Calculated properties

MACE-MPA-0 (machine-learned potential) predicts that a (001)-oriented tetragonal Pt₂NiCu₃ surface (space group I4₁/amd, #141) (film thickness 5.5 Å) has an E_surf of 1.47 J/m2.
PBEsol predicts that Zn substituting for Ga in FeNiGa2 (space group P4/mmm) (1 in 16) has a density of states within about 0.4 eV of the Fermi energy of 0.555 states/eV per atom.
HSE06 gives the (110) surface of V5Cr3 (space group P4/mmm) (8.2 Å film) (remark: doubtful: it includes the strain energy of another functional's geometry) an E_surf of 2.94 J/m2.
PBEsol predicts that orthorhombic Sc₄Ag₂MgCu (space group Amm2, #38) has a density of states within about 0.4 eV of the Fermi energy of 0.948 states/eV per atom.